* cubic ruthenium [Fm-3m]: DFT-PBEsol (remark: doubtful) elastic constant C<sub>12</sub> 246.8 GPa